First-principles data

At the harmonic transition-state theory on RPBE//rev-vdW-DF2 level, the reaction CH2CHC* → CHCHC* + H* on Ru(10-15) shows a log₁₀ of the forward rate constant kf (s⁻¹) at 200 °C of 10.3, a log₁₀ of the forward rate constant kf (s⁻¹) at 300 °C of 10.8, a log₁₀ of the forward rate constant kf (s⁻¹) at 400 °C of 11.2 and a log10 of the reverse reaction rate per site in s⁻¹ at unit coverages and 300 °C of 7.4. At the harmonic transition-state theory on optB88-vdW//rev-vdW-DF2 level, SiHF3(a) → SiHF2(a) + F(a) on the Ir(111) facet (remark: the same calculation in rev-vdW-DF2 missed its lab check on barriers; it probably has a faster way to split) shows a log₁₀ of the forward rate constant kf (s⁻¹) at 200 °C of 1.0, a log₁₀ of the forward rate constant kf (s⁻¹) at 300 °C of 2.8, a log₁₀ of the forward rate constant kf (s⁻¹) at 400 °C of 4.2, a log10 of the reverse reaction rate per site in s⁻¹ at unit coverages and 300 °C of 9.2 and a reactive sticking coefficient at 300 °C (log10) of -10.0. According to harmonic transition-state theory on optB88-vdW//rev-vdW-DF2, dissociation of surface-bound cyclo[CH(SiCl3)CHCHCHCH] into cyclo[CH(SiCl2)CHCHCHCH]* and Cl* on CoSi2(111) terminated by Si (remark: the same calculation in rev-vdW-DF2 missed its lab check on barriers) has a log₁₀ of the forward rate constant kf (s⁻¹) at 200 °C of -0.2, a log₁₀ of the forward rate constant kf (s⁻¹) at 300 °C of 2.1, a log₁₀ of the forward rate constant kf (s⁻¹) at 400 °C of 3.7, a log10 of the reverse reaction rate per site in s⁻¹ at unit coverages and 300 °C of -0.6 and a reactive sticking coefficient at 300 °C (log10) of -8.7. According to harmonic transition-state theory on optB88-vdW//rev-vdW-DF2, the dissociation of adsorbed SiN into adsorbed N and Si atoms on the Si-terminated (111) surface of C54-TiSi2 (remark: the same calculation in rev-vdW-DF2 missed its lab check on barriers) has a log₁₀ of the forward rate constant kf (s⁻¹) at 200 °C of 6.9, a log₁₀ of the forward rate constant kf (s⁻¹) at 300 °C of 7.9 and a log₁₀ of the forward rate constant kf (s⁻¹) at 400 °C of 8.7. According to harmonic transition-state theory on RPBE//rev-vdW-DF2, the reaction CH3OH* → CH3* + OH* on Rh(111) precovered with 1.9 acac per nm² (1.57 nm² cell, acac: acetylacetonate) has a log₁₀ of the forward rate constant kf (s⁻¹) at 200 °C of -7.5, a log₁₀ of the forward rate constant kf (s⁻¹) at 300 °C of -3.9, a log₁₀ of the forward rate constant kf (s⁻¹) at 400 °C of -1.3, a log10 of the reverse reaction rate per site in s⁻¹ at unit coverages and 300 °C of -3.1 and a log10 of the reactive sticking coefficient at 300 °C, neglecting site blocking by the layer of -20.9. According to harmonic transition-state theory on rev-vdW-DF2, the elementary step N2H4* → NH2NH* + H* on Br-covered Mo(110) with 6.2 preadsorbed Br atoms per nm² (supercell area of 1.12 nm²) (remark: this method missed its lab check on clean surfaces' barriers) has a log₁₀ of the forward rate constant kf (s⁻¹) at 200 °C of 7.1, a log₁₀ of the forward rate constant kf (s⁻¹) at 300 °C of 8.1, a log₁₀ of the forward rate constant kf (s⁻¹) at 400 °C of 8.9 and a log10 of the reverse reaction rate per site in s⁻¹ at unit coverages and 300 °C of -1.3. At the harmonic transition-state theory on RPBE//rev-vdW-DF2 level, Al(N(CH3)2)3Br* → Al(N(CH3)2)3* + Br* on the Al-terminated Al3Ta(110) surface shows a log₁₀ of the forward rate constant kf (s⁻¹) at 200 °C of 9.3, a log₁₀ of the forward rate constant kf (s⁻¹) at 300 °C of 10.1, a log₁₀ of the forward rate constant kf (s⁻¹) at 400 °C of 10.6 and a log10 of the reverse reaction rate per site in s⁻¹ at unit coverages and 300 °C of 2.7. According to harmonic transition-state theory on r²SCAN+rVV10//rev-vdW-DF2, the reaction MoH2Cp2* + H* → MoHCp2* + H2* on Si-terminated Mo3Si(110) (remark: the same calculation in rev-vdW-DF2 missed its lab check on barriers) has a log10 of the forward rate constant in site⁻¹ s⁻¹ at 200 °C and unit coverages of 11.0, a log10 of the forward rate constant in site⁻¹ s⁻¹ at 300 °C and unit coverages of 11.4, a log10 of the forward rate constant in site⁻¹ s⁻¹ at 400 °C and unit coverages of 11.8 and a log10 of the reverse reaction rate per site in s⁻¹ at unit coverages and 300 °C of 8.4. At the harmonic transition-state theory on optB88-vdW//rev-vdW-DF2 level, scission of SiH3Cl* into SiH3* and Cl* on the (011) face of IrSi terminated by Si (axes b < a < c) (remark: the same calculation in rev-vdW-DF2 missed its lab check on barriers; no saddle, as the path falls straight to the products; further bonds break past the saddle) shows a log₁₀ of the forward rate constant kf (s⁻¹) at 200 °C of 11.9, a log₁₀ of the forward rate constant kf (s⁻¹) at 300 °C of 11.8, a log₁₀ of the forward rate constant kf (s⁻¹) at 400 °C of 11.8, a log10 of the reverse reaction rate per site in s⁻¹ at unit coverages and 300 °C of 0.3 and a reactive sticking coefficient at 300 °C (log10) of -0.2. At the harmonic transition-state theory on r²SCAN+rVV10//rev-vdW-DF2 level, CH3C(O)CHCCH(ads) → CH2C(O)CHCCH(ads) + H(ads) on IrAl(110) with mixed Al/Ir termination (remark: the same calculation in rev-vdW-DF2 missed its lab check on barriers) shows a log₁₀ of the forward rate constant kf (s⁻¹) at 200 °C of 2.7, a log₁₀ of the forward rate constant kf (s⁻¹) at 300 °C of 4.4, a log₁₀ of the forward rate constant kf (s⁻¹) at 400 °C of 5.5 and a log10 of the reverse reaction rate per site in s⁻¹ at unit coverages and 300 °C of 2.0. According to harmonic transition-state theory on RPBE//rev-vdW-DF2, the reaction Si(CH3)2(N(C(CH3)(NCH(CH3)2))(CH(CH3)2))* → Si(CH3)(N(C(CH3)(NCH(CH3)2))(CH(CH3)2))* + CH3* on Cu(111) (remark: a lower path, on which other bonds change too, may exist; the barrier may be too low, as DFT didn't follow the whole path) has a log₁₀ of the forward rate constant kf (s⁻¹) at 200 °C of -6.0, a log₁₀ of the forward rate constant kf (s⁻¹) at 300 °C of -2.7, a log₁₀ of the forward rate constant kf (s⁻¹) at 400 °C of -0.3 and a log10 of the reverse reaction rate per site in s⁻¹ at unit coverages and 300 °C of 2.7. At the harmonic transition-state theory on optB88-vdW//rev-vdW-DF2 level, the elementary step SiH2I* → SiHI* + H* on Si-terminated MoSi2(10-11) (hexagonal phase) (remark: the same calculation in rev-vdW-DF2 missed its lab check on barriers; the surface itself rearranges; no saddle, as the path falls straight to the products) shows a log₁₀ of the forward rate constant kf (s⁻¹) at 200 °C of 12.0, a log₁₀ of the forward rate constant kf (s⁻¹) at 300 °C of 12.1, a log₁₀ of the forward rate constant kf (s⁻¹) at 400 °C of 12.1 and a log10 of the reverse reaction rate per site in s⁻¹ at unit coverages and 300 °C of 7.7.